Relaxed structures from a DFT study of Pt(MeCp)Me3 adsorbed on Si(111), with one Cl on each top Si atom

They can include metastable forms and reference structures, such as a clean host or a free molecule. Learned potentials proposed many of the starting structures, and made any amorphous part.

A slab (C9Cl9H25PtSi54), relaxed in r2SCAN+rVV10 with the first 27 atoms held:
98
Lattice="11.531 0 0 -5.7655 9.9862 0 0 0 32" pbc="T T F"
H 1.921 1.11 5
H 5.765 1.11 5
H 9.609 1.11 5
H 0 4.439 5
H 3.843 4.439 5
H 7.687 4.439 5
H -1.922 7.767 5
H 1.921 7.767 5
H 5.765 7.767 5
Si 1.922 1.11 6.495
Si 5.766 1.11 6.495
Si 9.609 1.11 6.495
Si 0 4.438 6.495
Si 3.844 4.438 6.495
Si 7.687 4.438 6.495
Si -1.922 7.767 6.495
Si 1.922 7.767 6.495
Si 5.766 7.767 6.495
Si 0 0 7.28
Si 3.844 0 7.28
Si 7.687 0 7.28
Si -1.922 3.329 7.28
Si 1.922 3.329 7.28
Si 5.766 3.329 7.28
Si -3.844 6.657 7.28
Si 0 6.657 7.28
Si 3.844 6.657 7.28
Si 0.001 0 9.629
Si 3.846 0 9.629
Si -1.92 3.328 9.628
Si 1.923 3.328 9.629
Si 5.766 3.328 9.628
Si -3.843 6.657 9.628
Si 0.002 6.657 9.629
Si 3.843 6.657 9.628
Si 1.922 9.985 9.627
Si 0.002 2.219 10.416
Si 3.846 2.218 10.416
Si 7.689 2.217 10.411
Si -1.919 5.548 10.414
Si 1.923 5.547 10.418
Si 5.765 5.548 10.412
Si -3.841 8.876 10.415
Si 0.002 8.876 10.418
Si 3.845 8.876 10.414
Si 0.003 2.218 12.772
Si 3.847 2.217 12.772
Si 7.69 2.214 12.764
Si -1.92 5.546 12.768
Si 1.923 5.546 12.774
Si 5.766 5.547 12.766
Si -3.839 8.877 12.77
Si 0.003 8.876 12.775
Si 3.845 8.877 12.768
Si 1.925 1.109 13.544
Si 5.771 1.109 13.545
Si 9.612 1.109 13.541
Si 0 4.436 13.544
Si 3.847 4.437 13.541
Si 7.689 4.434 13.527
Si -1.918 7.765 13.54
Si 1.926 7.765 13.544
Si 5.768 7.767 13.532
Cl 1.928 1.106 15.606
Cl 5.779 1.123 15.606
Cl 9.61 1.119 15.601
Cl -0.007 4.436 15.607
Cl 3.852 4.433 15.605
Cl 7.685 4.426 15.587
Cl -1.916 7.766 15.605
Cl 1.935 7.765 15.608
Cl 5.764 7.774 15.597
H 7.672 6.528 17.462
H 5.921 3.5 17.653
H 9.332 3.511 17.786
H 4.919 5.992 17.995
H 8.336 2.115 18.24
C 7.671 6.388 18.531
C 8.857 2.994 18.621
C 6.017 3.217 18.703
H 4.882 7.6 18.713
H 6.186 2.142 18.765
C 5.102 6.549 18.916
H -1.688 6.192 19.028
H 5.093 3.461 19.234
H 9.622 2.675 19.331
C -2.712 6.238 19.367
C 6.512 6.387 19.371
Pt 7.553 4.294 19.548
H 4.4 6.198 19.672
H 7.561 1.851 20.597
C -3.147 6.13 20.709
C 6.952 6.218 20.71
C 7.487 2.853 21.021
H 6.547 2.94 21.568
H -2.515 6.009 21.575
H 6.312 6.181 21.579
H 8.323 3.011 21.703

A slab (C9Cl9H25PtSi54), relaxed in r2SCAN+rVV10 with the first 27 atoms held:
98
Lattice="11.531 0 0 -5.7655 9.9862 0 0 0 32" pbc="T T F"
H 1.921 1.11 5
H 5.765 1.11 5
H 9.609 1.11 5
H 0 4.439 5
H 3.843 4.439 5
H 7.687 4.439 5
H -1.922 7.767 5
H 1.921 7.767 5
H 5.765 7.767 5
Si 1.922 1.11 6.495
Si 5.766 1.11 6.495
Si 9.609 1.11 6.495
Si 0 4.438 6.495
Si 3.844 4.438 6.495
Si 7.687 4.438 6.495
Si -1.922 7.767 6.495
Si 1.922 7.767 6.495
Si 5.766 7.767 6.495
Si 0 0 7.28
Si 3.844 0 7.28
Si 7.687 0 7.28
Si -1.922 3.329 7.28
Si 1.922 3.329 7.28
Si 5.766 3.329 7.28
Si -3.844 6.657 7.28
Si 0 6.657 7.28
Si 3.844 6.657 7.28
Si 0 0 9.629
Si 3.844 -0.001 9.629
Si -1.921 3.328 9.628
Si 1.922 3.329 9.629
Si 5.766 3.328 9.629
Si -3.843 6.657 9.629
Si 0.001 6.656 9.627
Si 3.843 6.657 9.629
Si 1.923 9.984 9.628
Si 0.001 2.218 10.416
Si 3.844 2.219 10.415
Si 7.689 2.216 10.412
Si -1.92 5.547 10.412
Si 1.923 5.547 10.418
Si 5.766 5.547 10.414
Si -3.843 8.876 10.416
Si 0.001 8.874 10.414
Si 3.845 8.875 10.418
Si 0.002 2.22 12.772
Si 3.842 2.219 12.77
Si 7.689 2.216 12.765
Si -1.918 5.548 12.764
Si 1.922 5.547 12.775
Si 5.767 5.547 12.769
Si -3.842 8.876 12.772
Si 0 8.873 12.769
Si 3.846 8.874 12.774
Si 1.922 1.108 13.545
Si 5.766 1.107 13.53
Si 9.611 1.108 13.54
Si 0 4.438 13.546
Si 3.846 4.438 13.541
Si 7.692 4.436 13.527
Si -1.921 7.765 13.542
Si 1.923 7.767 13.544
Si 5.769 7.764 13.545
Cl 1.925 1.11 15.606
Cl 5.761 1.094 15.595
Cl 9.616 1.112 15.604
Cl -0.015 4.437 15.606
Cl 3.846 4.436 15.607
Cl 7.701 4.43 15.588
Cl -1.931 7.755 15.602
Cl 1.921 7.771 15.608
Cl 5.776 7.755 15.608
H 5.891 3.316 17.466
H 9.402 3.367 17.662
H 7.632 6.28 17.794
H 7.717 1.2 17.975
H -2.187 6.133 18.237
C 6.013 3.383 18.535
C -3.207 6.134 18.625
C -1.945 3.581 18.716
H 6.386 0.352 18.76
H -1.103 4.269 18.796
C 7.18 1.087 18.919
H 5.072 5.35 19.036
H 9.838 2.654 19.238
H -3.317 6.956 19.335
C 6.606 2.386 19.373
C 5.555 4.445 19.373
Pt 7.873 4.351 19.555
H 7.869 0.68 19.659
H -1.572 5.616 20.61
C 6.527 2.848 20.714
C 5.87 4.124 20.715
C -2.392 5.036 21.03
H 6.885 2.315 21.582
H -1.984 4.186 21.578
H 5.652 4.727 21.582
H -2.962 5.671 21.711

A slab (C9Cl9H25PtSi54), relaxed in r2SCAN+rVV10 with the first 27 atoms held:
98
Lattice="11.531 0 0 -5.7655 9.9862 0 0 0 32" pbc="T T F"
H 1.921 1.11 5
H 5.765 1.11 5
H 9.609 1.11 5
H 0 4.439 5
H 3.843 4.439 5
H 7.687 4.439 5
H -1.922 7.767 5
H 1.921 7.767 5
H 5.765 7.767 5
Si 1.922 1.11 6.495
Si 5.766 1.11 6.495
Si 9.609 1.11 6.495
Si 0 4.438 6.495
Si 3.844 4.438 6.495
Si 7.687 4.438 6.495
Si -1.922 7.767 6.495
Si 1.922 7.767 6.495
Si 5.766 7.767 6.495
Si 0 0 7.28
Si 3.844 0 7.28
Si 7.687 0 7.28
Si -1.922 3.329 7.28
Si 1.922 3.329 7.28
Si 5.766 3.329 7.28
Si -3.844 6.657 7.28
Si 0 6.657 7.28
Si 3.844 6.657 7.28
Si 3.843 0 9.629
Si 7.687 0 9.63
Si 1.922 3.329 9.628
Si 5.766 3.329 9.629
Si 9.608 3.329 9.628
Si -3.844 6.657 9.627
Si 0 6.658 9.629
Si 3.845 6.658 9.629
Si -5.765 9.985 9.628
Si 0 2.218 10.409
Si 3.845 2.219 10.414
Si 7.687 2.218 10.419
Si -1.923 5.548 10.413
Si 1.924 5.549 10.413
Si 5.767 5.547 10.417
Si -3.843 8.875 10.416
Si 0 8.877 10.417
Si 3.844 8.877 10.417
Si 0 2.215 12.761
Si 3.843 2.217 12.769
Si 7.687 2.217 12.777
Si -1.923 5.549 12.767
Si 5.767 5.548 12.773
Si 1.924 5.55 12.767
Si -3.844 8.875 12.771
Si -0.001 8.878 12.774
Si 3.845 8.878 12.774
Si 1.921 1.108 13.537
Si 5.764 1.11 13.549
Si 9.612 1.111 13.547
Si 0.001 4.435 13.52
Si 3.845 4.436 13.537
Si 7.69 4.437 13.544
Si -1.921 7.766 13.543
Si 1.922 7.769 13.541
Si 5.766 7.766 13.545
Cl 1.911 1.113 15.595
Cl 5.749 1.113 15.61
Cl 9.629 1.117 15.608
Cl 0.002 4.428 15.584
Cl 3.842 4.431 15.602
Cl 7.696 4.439 15.608
Cl -1.919 7.761 15.607
Cl 1.923 7.772 15.605
Cl 5.764 7.766 15.607
H 1.842 5.495 17.459
H 3.545 2.423 17.726
H 0.266 2.494 17.727
H -0.916 4.841 18.28
C 1.912 5.381 18.529
H 2.867 1.023 18.582
H 0.679 1.098 18.741
C 3.276 2.027 18.707
C 0.431 2.16 18.753
H -0.845 6.533 18.765
H 4.115 5.247 18.879
C -0.631 5.512 19.093
H 4.169 1.968 19.334
H -0.485 2.299 19.334
C 3.115 5.275 19.287
C 0.811 5.37 19.447
Pt 1.924 3.303 19.59
H -1.268 5.294 19.95
H 1.9 0.885 20.698
C 2.777 5.181 20.659
C 1.346 5.239 20.754
C 1.888 1.898 21.098
H 3.467 5.1 21.484
H 0.982 2.034 21.691
H 2.765 2.04 21.731
H 0.767 5.203 21.665

A slab (C9Cl9H25PtSi54), relaxed in r2SCAN+rVV10 with the first 27 atoms held:
98
Lattice="11.531 0 0 -5.7655 9.9862 0 0 0 32" pbc="T T F"
H 1.921 1.11 5
H 5.765 1.11 5
H 9.609 1.11 5
H 0 4.439 5
H 3.843 4.439 5
H 7.687 4.439 5
H -1.922 7.767 5
H 1.921 7.767 5
H 5.765 7.767 5
Si 1.922 1.11 6.495
Si 5.766 1.11 6.495
Si 9.609 1.11 6.495
Si 0 4.438 6.495
Si 3.844 4.438 6.495
Si 7.687 4.438 6.495
Si -1.922 7.767 6.495
Si 1.922 7.767 6.495
Si 5.766 7.767 6.495
Si 0 0 7.28
Si 3.844 0 7.28
Si 7.687 0 7.28
Si -1.922 3.329 7.28
Si 1.922 3.329 7.28
Si 5.766 3.329 7.28
Si -3.844 6.657 7.28
Si 0 6.657 7.28
Si 3.844 6.657 7.28
Si 0.001 0 9.628
Si 3.847 0 9.628
Si 7.688 0.001 9.628
Si -1.921 3.327 9.629
Si 1.922 3.328 9.63
Si 5.765 3.327 9.628
Si -3.842 6.656 9.628
Si 0.001 6.657 9.629
Si 3.844 6.657 9.629
Si 0.001 2.218 10.417
Si 3.844 2.219 10.418
Si 7.687 2.219 10.417
Si -1.92 5.545 10.414
Si 1.923 5.547 10.418
Si 5.767 5.546 10.412
Si -3.84 8.877 10.41
Si 0.003 8.876 10.415
Si 3.844 8.877 10.413
Si 0.001 2.218 12.774
Si 3.845 2.218 12.775
Si 7.685 2.22 12.773
Si -1.921 5.544 12.769
Si 1.923 5.547 12.775
Si 5.768 5.543 12.766
Si -3.838 8.875 12.762
Si 0.003 8.876 12.77
Si 3.843 8.877 12.767
Si 1.924 1.105 13.541
Si 5.766 1.106 13.547
Si 9.608 1.109 13.538
Si 0.001 4.437 13.545
Si 3.847 4.438 13.544
Si 7.689 4.439 13.547
Si -1.917 7.763 13.533
Si 1.925 7.766 13.544
Si 5.769 7.765 13.521
Cl 1.927 1.092 15.607
Cl 5.76 1.1 15.609
Cl 9.596 1.115 15.602
Cl 0 4.434 15.607
Cl 3.854 4.444 15.608
Cl 7.687 4.453 15.607
Cl -1.912 7.767 15.591
Cl 1.938 7.769 15.607
Cl 5.786 7.763 15.584
H 5.663 9.909 17.451
H -3.879 6.956 17.598
H -2.374 9.546 17.925
H 4.443 7.378 18.073
C 5.754 9.869 18.525
C 7.525 6.799 18.67
H -1.723 8.066 18.663
H 3.132 8.341 18.743
H 6.596 6.25 18.848
C -2.265 8.992 18.86
H 1.39 1.563 18.978
H -3.17 6.208 19.042
C 4.106 7.898 18.971
C 0.754 0.767 19.338
C 5.069 8.955 19.392
Pt -4.139 8.62 19.623
H -1.697 9.591 19.575
H 3.961 7.16 19.76
C 0.574 0.402 20.695
C 5.44 9.269 20.723
H -2.171 7.305 20.834
C -3.138 7.686 21.163
H -3.74 6.855 21.533
H 1.016 0.886 21.552
H 5.091 8.757 21.606
H -2.98 8.409 21.965

A slab (C9Cl9H25PtSi54), relaxed in r2SCAN+rVV10 with the first 27 atoms held:
98
Lattice="11.531 0 0 -5.7655 9.9862 0 0 0 32" pbc="T T F"
H 1.921 1.11 5
H 5.765 1.11 5
H 9.609 1.11 5
H 0 4.439 5
H 3.843 4.439 5
H 7.687 4.439 5
H -1.922 7.767 5
H 1.921 7.767 5
H 5.765 7.767 5
Si 1.922 1.11 6.495
Si 5.766 1.11 6.495
Si 9.609 1.11 6.495
Si 0 4.438 6.495
Si 3.844 4.438 6.495
Si 7.687 4.438 6.495
Si -1.922 7.767 6.495
Si 1.922 7.767 6.495
Si 5.766 7.767 6.495
Si 0 0 7.28
Si 3.844 0 7.28
Si 7.687 0 7.28
Si -1.922 3.329 7.28
Si 1.922 3.329 7.28
Si 5.766 3.329 7.28
Si -3.844 6.657 7.28
Si 0 6.657 7.28
Si 3.844 6.657 7.28
Si 0.001 0 9.628
Si 3.844 0 9.63
Si 7.687 0 9.629
Si -1.921 3.329 9.628
Si 1.924 3.33 9.628
Si 5.765 3.329 9.628
Si -3.844 6.658 9.629
Si 0.001 6.658 9.629
Si 3.843 6.658 9.627
Si 0.003 2.22 10.412
Si 3.845 2.219 10.418
Si 7.687 2.219 10.413
Si -1.921 5.548 10.415
Si 1.923 5.548 10.417
Si 5.765 5.548 10.414
Si -3.842 8.876 10.417
Si 0.001 8.876 10.418
Si 3.844 8.876 10.413
Si 0.005 2.22 12.764
Si 3.843 2.219 12.774
Si 7.688 2.218 12.767
Si -1.92 5.548 12.77
Si 1.924 5.549 12.774
Si 5.763 5.549 12.769
Si -3.843 8.876 12.773
Si 0.001 8.875 12.775
Si 3.846 8.876 12.766
Si 1.922 1.108 13.546
Si 5.767 1.109 13.542
Si 9.614 1.111 13.527
Si 0.002 4.437 13.54
Si 3.845 4.437 13.545
Si 7.686 4.439 13.531
Si -1.922 7.766 13.545
Si 1.926 7.769 13.544
Si 5.766 7.767 13.543
Cl 1.909 1.11 15.606
Cl 5.767 1.11 15.607
Cl 9.622 1.116 15.587
Cl 0.01 4.431 15.603
Cl 3.847 4.436 15.607
Cl 7.68 4.448 15.596
Cl -1.922 7.759 15.608
Cl 1.934 7.775 15.608
Cl 5.755 7.775 15.603
H 7.81 2.215 17.491
H -0.199 2.17 17.633
H 3.816 9.266 17.804
H -1.895 4.346 17.956
H 5.53 9.418 18.236
C 7.948 2.159 18.559
C 4.513 9.415 18.63
C -0.006 1.986 18.691
H 8.308 5.194 18.744
H 0.847 1.313 18.784
C -2.423 4.465 18.903
H 7.026 0.192 19.094
H 0.235 2.93 19.188
H 4.409 8.594 19.343
C 7.51 1.103 19.415
C 8.547 3.169 19.378
Pt 9.829 1.213 19.56
H -1.729 4.885 19.632
H -5.368 9.94 20.594
C 7.842 1.44 20.748
C 8.491 2.72 20.724
C 11.119 0.544 21.021
H 0.01 1.4 21.549
H 7.641 0.844 21.625
H 8.858 3.264 21.581
H 4.795 9.908 21.723

A slab (C9Cl9H25PtSi54), relaxed in r2SCAN+rVV10 with the first 27 atoms held:
98
Lattice="11.531 0 0 -5.7655 9.9862 0 0 0 32" pbc="T T F"
H 1.921 1.11 5
H 5.765 1.11 5
H 9.609 1.11 5
H 0 4.439 5
H 3.843 4.439 5
H 7.687 4.439 5
H -1.922 7.767 5
H 1.921 7.767 5
H 5.765 7.767 5
Si 1.922 1.11 6.495
Si 5.766 1.11 6.495
Si 9.609 1.11 6.495
Si 0 4.438 6.495
Si 3.844 4.438 6.495
Si 7.687 4.438 6.495
Si -1.922 7.767 6.495
Si 1.922 7.767 6.495
Si 5.766 7.767 6.495
Si 0 0 7.28
Si 3.844 0 7.28
Si 7.687 0 7.28
Si -1.922 3.329 7.28
Si 1.922 3.329 7.28
Si 5.766 3.329 7.28
Si -3.844 6.657 7.28
Si 0 6.657 7.28
Si 3.844 6.657 7.28
Si 0 0 9.628
Si 3.845 -0.001 9.628
Si 7.688 0.001 9.628
Si 1.922 3.328 9.629
Si 5.766 3.328 9.629
Si 9.609 3.327 9.629
Si -3.843 6.656 9.628
Si 0.001 6.656 9.629
Si 3.844 6.657 9.629
Si 0 2.219 10.416
Si 3.845 2.218 10.416
Si 7.688 2.218 10.42
Si -1.921 5.545 10.413
Si 1.923 5.546 10.416
Si 5.767 5.546 10.416
Si -3.844 8.876 10.411
Si 0.003 8.876 10.414
Si 3.845 8.876 10.415
Si 0 2.219 12.773
Si 3.844 2.217 12.772
Si 7.687 2.219 12.778
Si -1.921 5.548 12.767
Si 1.923 5.545 12.771
Si 5.766 5.547 12.771
Si -3.843 8.875 12.763
Si 0.001 8.875 12.768
Si 3.845 8.876 12.77
Si 1.922 1.106 13.538
Si 5.765 1.105 13.545
Si 9.61 1.108 13.543
Si -0.001 4.439 13.542
Si 3.845 4.436 13.542
Si 7.69 4.44 13.545
Si -1.921 7.766 13.533
Si 1.924 7.765 13.537
Si 5.768 7.766 13.537
Cl 1.928 1.09 15.6
Cl 5.759 1.094 15.61
Cl 9.611 1.105 15.607
Cl 0 4.441 15.606
Cl 3.847 4.433 15.605
Cl 7.695 4.449 15.609
Cl -1.924 7.763 15.589
Cl 1.932 7.76 15.602
Cl 5.785 7.766 15.599
H 0.232 8.791 17.815
H -4.87 9.329 18.364
H 3.315 0.543 18.49
C -3.92 8.831 18.488
H 7.032 6.682 18.595
C -3.727 7.436 18.618
C -2.644 9.471 18.578
C -1.654 8.455 18.745
C -2.322 7.201 18.785
C -0.182 8.673 18.821
H -1.844 6.238 18.888
H 0.32 7.828 19.292
H 0.059 9.575 19.387
Pt -3.072 8.434 20.622
H 1.477 0.683 21.223
H 7.001 6.502 21.623
H -5.338 9.29 21.64
C -4.32 9.68 21.682
H -0.745 8.349 21.799
H 4.371 0.023 21.879
C -3.631 7 21.989
C -1.635 8.95 21.997
H -2.826 6.27 22.093
H -4.015 9.763 22.724
H -3.842 7.437 22.964
H -1.962 8.771 23.02
